Calculated properties

[B3LYP-D4/C-PCM] aqueous cleavage of the Sn-O bond of Sn(CH3)(OH)2-OSn(OH)2CH3 (a cluster model of a tin-oxo resist) by acid hydrolysis with H3O⁺, 3 additional explicit water molecules, 1 M etchant, hydrolysis (remark: this method missed its lab check; rough, as its top isn't a saddle; the metal has fewer neighbors than in many solids, so may react far more easily than its film; the metal may hold too few waters; ωB97M-V's barriers on metals are below measured ones; forms with a further bridge, which can be much lower, were left out): ΔG at 25 °C from the lower to the upper of the two points defining the ωB97M-V barrier = 21.4 kJ/mol
[r2SCAN + transition-state theory with r2SCAN vibrations] Re2Al intermetallic [I4/mmm], Re–Al vacancy pair (remark: this method missed its lab check on diffusion in compounds; a lower path may exist; uses lower magnetic states in which it wasn't relaxed): lg D of the migrating defect in the [001] direction (c axis), D in cm² s⁻¹, 300 °C = -41.1
[PBEsol] aluminum [Fm-3m], hop of a single In impurity into an adjacent Al vacancy, jump distance 2.83 Å, fractional displacement (0, 0.5, 0.5) (remark: not checked against measurements): migration barrier = 0.29 eV
[r2SCAN] cubic boron arsenide [F-43m], zirconium-for-boron substitution, defect charge +1, Zr relaxes away from the ideal site: on-site force constant of Zr along the softest direction = 7.6 eV/Å², middle eigenvalue of the on-site force-constant matrix of Zr = 25.9 eV/Å², Zr self-force constant along the stiffest principal axis = 25.9 eV/Å²
[RPBE//rev-vdW-DF2] H scission step AlH2(N(CH3)3)* → AlH(N(CH3)3)* + H* on the Al/Ir termination of IrAl(110) (remark: this method puts whole depositions too far uphill; a bond is so stretched that an adsorbate may be little more than its pieces): reaction energy at infinite separation of the adsorbed species = -0.17 eV
[r2SCAN ΔSCF on r2SCAN+rVV10 geometries] bare (10-10) facet of hexagonal wurtzite ZnO, O atom (in ClMoO2; bonded to Mo, and to Zn of the surface) of the adsorbed product of the step MoO2Cl2 → MoO2Cl* + Cl*, areal coverage of 0.75 per square nanometer (remark: its lab check passed, but had no case like this; the product may have lower forms): initial-state term of ΔEB(O 1s) relative to the substrate line = 0.92 eV
[LAK on r2SCAN geometries] amorphous In-Ga-Zn-O (In:Ga:Zn = 5:1:3), In atom (bonded to 5 O; 3.81 Å from the defect) at interstitial H (charge -1; as H on metal; nearest metals In at 1.9 Å, In at 1.9 Å, In at 2.5 Å, In at 2.8 Å and Zn at 3.3 Å) (remark: such values missed their lab check, which had only other elements; a learned potential made the glass; usually not the lowest form at this charge): ¹¹⁵In quadrupolar coupling constant C_Q = 144 MHz
[r2SCAN] amorphous In-Ga-Zn oxide (In:Ga:Zn = 5:1:6), Zn atom (bonded to 4 O; 3.81 Å from the defect) at an O vacancy holding one H (charge +1; as H on metal; the missing O was bonded to 2 In and 2 Zn; nearest metals Zn at 2.0 Å, In at 2.3 Å, Zn at 2.4 Å, In at 2.5 Å and Zn at 2.9 Å) (remark: such values missed their lab check; a learned potential made the glass): zinc-67 quadrupolar coupling C_Q = 17.2 MHz, electric-field-gradient (EFG) asymmetry η = 0.76
[r2SCAN + a wind-force scattering model] Au [Fm-3m], jump of one solute Ag atom into a neighboring Au vacancy, 2.92 Å jump with fractional vector 0, 0.5, 0.5 (remark: this method missed its lab check; the calculated sign isn't robust): electron-wind coefficient K = Z*_wind ρ for current along the jump (negative for a push along the electron flow) = -14 micro-ohm cm
[HSE06 on r2SCAN geometries] InGaZnO4 in a low-density amorphous state at 5.24 g/cm³, Ga atom (neighbours O at 1.83, 1.88 and 1.91 Å; H at 1.58 Å; nearest metal Zn at 2.70 Å; 1.55 Å from the defect) at an O vacancy holding one H (charge +1; as H on metal; the missing O was bonded to 1 In, 1 Ga and 1 Zn; nearest metals Ga at 1.5 Å, Zn at 2.4 Å, In at 3.3 Å, Zn at 3.4 Å and Zn at 3.4 Å) (remark: such values missed their lab check; a learned potential made the glass; the sign means little, as η is near 1): ⁷¹Ga C_Q = 21.8 MHz, electric-field-gradient (EFG) asymmetry η = 0.97
[LAK on r2SCAN geometries] amorphous In-Ga-Zn-O (In:Ga:Zn = 2:1:1), O atom (bonded to 2 In and 1 Zn; 2.73 Å from the defect) at an O vacancy (charge +2; the missing O was bonded to 3 In and 1 Zn; nearest metals In at 2.2 Å, In at 2.2 Å, In at 2.4 Å, Zn at 2.9 Å and In at 3.6 Å) (remark: such values missed their lab check; a learned potential made the glass; includes a lasting rearrangement of the glass): oxygen-17 quadrupolar coupling C_Q = 3.04 MHz
[RPBE on r2SCAN+rVV10 geometries] one K atom on free-standing monolayer 1H-MoS2 with one S vacancy in the upper face (remark: not checked against measurements): activation energy for passing through the sheet from above, starting from the landing site = 10.08 eV, through-layer migration barrier for an atom landing on the lower face, relative to its landing site = 9.78 eV
[DD-PBE0 + transition-state theory with r2SCAN prefactors] O vacancy in a-Ga2O3, sample #7, 180 atoms (remark: a learned potential made the glass; not checked against measurements; corrected for the glass's own relaxation): diffusion activation energy of the defect (charge state +2, 100–400 °C) = 1.69 eV, Arrhenius pre-exponential of the diffusivity as log10(D0 in cm²/s), q = +2, T = 100–400 °C = -0.7
[r2SCAN-D4//ωB97X-D3(BJ)] dissociative attachment process e + PHCl2 → H⁻ + PCl2 in the gas phase (remark: not checked against measurements): thermochemical threshold at 0 K = 2.21 eV
[r2SCAN] amorphous In-Ga-Zn-O (In:Ga:Zn = 3:1:1), In atom (bonded to 5 O; 2.92 Å from the defect) at interstitial H (charge -1; as a hydroxyl; nearest metals In at 2.7 Å, In at 2.8 Å, In at 2.9 Å, In at 3.0 Å and Zn at 3.1 Å) (remark: not checked against measurements; a learned potential made the glass; metals trap two of the electrons, and in HSE06 such forms are almost never as stable as charge +1; includes a lasting rearrangement of the glass; without the cell's charged background, about 0.2 eV higher per unit of positive charge; with the core hole its sign may differ): In 1s BE shift (initial state only) vs. mean In BE of the defect-free film = 0.32 eV, initial-state indium 1s core-electron binding energy minus that of the same atom without the defect = 0.19 eV
[r2SCAN+rVV10] amorphous HfSiO4, one Ne atom, at one cell's bottleneck, in a ring of 2 Hf, 3 Si and 5 O atoms, centred 2.26 Å from the nearest atom of the undisturbed glass, closest contact Ne to O 2.47 Å (remark: not checked against measurements; a learned potential made the glass; the top is approximate, as no saddle converged): energy barrier for permeation from the gas phase to the highest saddle point on the most favourable path through the glass = 0.38 eV, migration barrier from the lowest-energy site to the highest saddle point on the most favorable path through the glass = 0.53 eV, ΔZPE (permeation barrier) = 0.03 eV
[PBE0-D3(BJ)//ωB97X-D3(BJ)] gas-phase dissociative ionization e⁻ + Ti(NMe2)(OH)2 → Ti(OH)2 + NMe2⁺ + 2 e⁻ (remark: not checked against measurements; a ground state's spin is unsure; the ion is taken intact, though it has a lower isomer): thermochemical threshold at 0 K = 12.11 eV
[HSE06 ΔSCF on r2SCAN geometries] amorphous In-Ga-Zn-O (In:Ga:Zn = 2:3:1), Ga atom (neighbours O at 1.80, 1.83 and 1.86 Å; H at 1.65 Å; nearest metal Ga at 2.89 Å; 1.61 Å from the defect) at an O vacancy holding one H (charge -1; as H on metal; the missing O was bonded to 1 In and 2 Ga; nearest metals Ga at 1.6 Å, Ga at 2.2 Å, In at 2.5 Å, Ga at 2.7 Å and Ga at 3.5 Å) (remark: not checked against measurements; a learned potential made the glass; it may ionize in a larger cell; metals trap two of the electrons, and in HSE06 such forms are almost never as stable as charge +1; without the cell's charged background, about 0.2 eV higher per unit of positive charge): ΔBE(Ga 2p) relative to the Ga mean in the defect-free film = -0.06 eV
[HSE06 ΔSCF on r2SCAN geometries] amorphous In-Ga-O with In:Ga = 1:1, Ga atom (with a share of the trapped electrons; neighbours O at 1.88, 1.88 and 1.88 Å; nearest metal In at 2.97 Å; 1.67 Å from the defect) at an O vacancy (charge 0; the missing O was bonded to 2 In and 1 Ga; nearest metals Ga at 1.7 Å, In at 1.9 Å, In at 2.0 Å, Ga at 3.7 Å and In at 3.7 Å) (remark: not checked against measurements; a learned potential made the glass; the structure isn't a minimum in HSE06): ΔBE(Ga 2p) relative to the Ga mean in the defect-free film = -0.38 eV
[HSE06] polar orthorhombic Hf0.5Zr0.5O2 with both Si substitution (6.25% of cation sites) and uncompensated O-site vacancies (3.12% of O sites), zero stress, single Hf15Zr15Si2O62 SQS, single domain, axis 1 ∥ long axis, axis 3 ∥ P (fluorite reference) (remark: not checked against measurements; the polar phase is strongly distorted; functionals disagree widely): film piezoelectric modulus d33,f under substrate clamping, along c = -17.94 pm/V
[HSE06 on r2SCAN geometries] amorphous In-Ga-Zn-O (In:Ga:Zn = 2:1:2), O atom (bonded to 1 In, 2 Ga and 1 Zn; 2.53 Å from the defect) at interstitial H (charge +1; as a hydroxyl; nearest metals Zn at 2.4 Å, In at 2.5 Å, Ga at 2.5 Å, Ga at 2.5 Å and Zn at 2.6 Å) (remark: such values missed their lab check; a learned potential made the glass): oxygen-17 quadrupolar coupling C_Q = -3.89 MHz
[PBEsol on HSE06 geometries] monoclinic HfO2 [P21/c], interstitial N, charge +2, spin 1/2, about C1 symmetry, nucleus: Hf with 7 O at 2.06 to 2.27 Å and 1 N at 2.40 Å, 2.4 Å from the atom with the most spin: site spin magnetisation (Voronoi-cell integration) = -0.006 electrons
[HSE06 on r2SCAN+rVV10 geometries] wurtzite AlN alloyed with Gd at 8.33% of the cation sites, ε = 0% (biaxial), (0001) film, Al44Gd4N48 SQS supercell, collective wurtzite-to-wurtzite inversion via the layered-hexagonal geometry (remark: 4f levels left out): theoretical bandgap energy (at the transition state) = 3.60 eV
[LAK] CsCl-type MgAg, r2SCAN-optimized geometry: average Fermi velocity = 14.1 ×10⁵ m/s